DFT results

r2SCAN gives Pd6Cu2Ga (Fmmm) an average volume per atom of 14.0 Å3/atom.